First-principles data

We ran DFT (r2SCAN) on the V-Fe compound V5Fe in Cmmm and found that its net magnetization is 0.0 μB per atom.
We ran DFT (r2SCAN) on the Rh-Zn-Ga compound Rh2ZnGa in P4/mmm and found that its resistivity × MFP, worst axis is 13.0 ×10⁻¹⁶ Ω m².